First-principles data

- TiW2NbO8 (Imm2): DFT (PBEsol) bulk modulus K 262 GPa